First-principles data

[PBEsol] Pd4ZnCuAl2 (Cmmm): formation energy from the elements = -0.69 eV atom⁻¹
[SCAN+rVV10] Ba3Lu4O9 (R-3) (remark: doubtful: it includes the strain energy of another functional's geometry): formation energy from the elements = -3.59 eV atom⁻¹
[PET-OMat-S (machine-learned potential)] Mg2GeSiSb4 (I-4): formation energy from the elements = -0.04 eV atom⁻¹
[SG4] Mg2La3Ga (Cmmm): formation energy from the elements = -0.26 eV atom⁻¹
[PET-MAD-S 1.6 (machine-learned potential)] Mo2W3N5 (P-6m2): formation energy from the elements = -0.30 eV atom⁻¹
[PET-OMat-S (machine-learned potential)] HfVZn (P4/nmm): formation energy from the elements = 0.00 eV atom⁻¹
[PET-OMAD-S (machine-learned potential)] ordered PbGeS1.5Se0.5 (R-3m): formation energy from the elements = -0.39 eV atom⁻¹
[r2SCAN] ordered SrRu2Si0.5Ge1.5 (Amm2): formation energy from the elements = -0.60 eV atom⁻¹